DFT results

formula  symmetry  theory  density [g/cm³]  energy above competing phases [meV/atom]  cohesive energy [eV/atom]  states at Fermi level [per eV per atom]
Sc2Ni15Cu2  R-3m  r2SCAN meta-GGA  8.09  38  4.64  1.02